formula	space group	case	theory	electron-phonon interaction constant lambda	mean free path of electrons at 300 K [nm]	observed
Mo	Im-3m	-	DFT-r2SCAN	0.419	13.28	electron–phonon coupling constant = 0.41 (bcc, by McMillan's formula, Coulomb pseudopotential taken as 0.13)
AuB2Zr2	Cmmm	lattice parameters set to Ti2AuB2 values	DFT-PBEsol	0.351	11.48	-
Co2GeLi	Fm-3m	-	DFT-PBEsol	0.107	21.22	-
GaNb6Ti	Amm2	-	DFT-r2SCAN	1.096	1.946	-
bct In	-	(100)-plane biaxial strain: +3%	DFT-PBEsol	1.176	7.237	unstrained In (I4/mmm): electron–phonon coupling constant = 0.81 (empirical value)
B4Zr3	Immm	lattice parameters set to Ti3B4 values	DFT-PBEsol	0.347	9.404	-
MoNb3Ru2	Cmmm	-	DFT-r2SCAN	0.679	6.491	-
Cu3Pt	Pmm2	-	DFT-r2SCAN	0.145	28.07	-
CS2Sc4Se	P2/m	-	DFT-r2SCAN	0.327	6.630	-
Pd6Ag2B	Fm-3m	-	DFT-r2SCAN	0.091	48.50	-
Ca2GaLi3	Cm	lattice parameters set to Ca2Au3Ga values	DFT-r2SCAN	0.791	2.478	-
C4HfMoTi2	P2/m	lattice parameters set to Ti2WMoC4 values	DFT-r2SCAN	0.802	4.039	-